TASK run on O_i near the SiO2/4H-SiC interface on the polar c-plane faces, 0.6 Å into the amorphous SiO2 from interface 2, the C face, (000-1), of 4H-SiC against SiO2, bonded to 1 C + 2 Si at charge +2, bonded to 2 Si at charge -2 (remark: one site in one model; a metastable level in HSE06; the same calculation in HSE06 missed its lab check) finished: 0/-1 CTL referenced to the 4H-SiC VBM = 2.50 eV, -1/-2 CTL referenced to the 4H-SiC VBM = 2.38 eV